Simulation summary

We ran PBEsol on Ca2AgAuAs2 [Pmma] and found that its volume is 21.8 Å³/atom.
We ran HSE06 on Mn₂NiSn [P4/mmm, tetragonal] and found that its volume is 16.9 Å³/atom.
We ran HSE06+D3 on C₈H₁₀ [Pbca, orthorhombic] (-1.5% biaxial strain in the (100) plane) and found that its theoretical band gap is 6.99 eV.
We ran PET-OMat-S (machine-learned potential) on AgCo₃Al₄ [P4/mmm, tetragonal] and found that its shear modulus (Hill average) is 72.49 GPa, its Young's modulus (Hill average) is 185.1 GPa, its elastic constant C11 is 237.4 GPa, its elastic constant C12 is 93.36 GPa, its elastic constant C13 is 104.8 GPa and its elastic constant C33 is 172.7 GPa.
We ran DD-r2SCANH on C₁₂H₁₆NiO₂S₈ [P1̄, triclinic] and found that its theoretical smallest direct gap is 1.473 eV.
When manganese carbodiimide [P6̄m2, hexagonal] is calculated with r²SCAN, the hole mass (harmonic mean over directions) is 1.111 m_e and the largest spin moment on one atom is 4.422 μB.
When LaPtAuGa₂ [P4/nmm, tetragonal] is calculated with PET-MAD-S 1.6 (machine-learned potential), the formation energy is -0.94 eV/atom.
When La₃TaSe₇ [Cmcm, orthorhombic] is calculated with r²SCAN, the formation energy is -1.81 eV/atom.
When Cd₂SnZn₂Te₅ [Cc, monoclinic] is calculated with MVS (remark: doubtful: the cells may differ in a second way, such as a distortion that only some of them made, so their differences needn't come from the stated change), the theoretical band gap is 1.55 eV.
When ZnAl₂SnN₄ [I4̄2m, tetragonal] is calculated with PBEsol, the elastic constant C13 is 141.4 GPa, the elastic constant C33 is 245.2 GPa, the elastic constant C44 is 128.9 GPa, the Poisson's ratio (Hill average) is 0.283, the longitudinal speed of sound in a polycrystal is 7.543 km/s and the transverse speed of sound in a polycrystal is 4.151 km/s.
We ran HSE06+D3(BJ) on C7H7NO3S [P-1] (at 2 GPa) and found that its theoretical band gap is 2.78 eV.
When NbSn3Se6Te2 [P3m1] is calculated with LDA (remark: doubtful: it includes the strain energy of another functional's geometry), the formation energy is -0.24 eV/atom.